Calculated properties

senarmontite (antimony(III) oxide) by rev-vdW-DF2 -> hole effective mass mh* harmonically averaged over directions 2.237 mₑ
hexagonal YAlO3 (P63/mmc), -2.4% uniaxial strain along [1-100], other dimensions held by r2SCAN meta-GGA -> hole effective mass mh* harmonically averaged over directions 1.224 mₑ, energy relative to the unstrained structure 6.268 meV/atom, uniaxial stress (tension positive) -6.799 GPa